Crystal & System & Method & Remark & Barrier to permeation (highest point of the easiest path through the glass, relative to the free gas) [eV] & Barrier to diffusion (highest point of the easiest path through the glass, relative to the lowest site) [eV] \\
\hline
standard-density a-SiO$_2$ network prepared by the bond-switch technique & one H2O molecule, at one cell's bottleneck, in a ring of 7 Si and 7 O atoms, centred 2.37 Å from the nearest atom of the undisturbed glass, closest contact H to O 1.72 Å & PBE0-D3(BJ) on r²SCAN+rVV10 geometries & not checked against measurements; the glass is a bond-switching model & 0.18 & 0.67 \\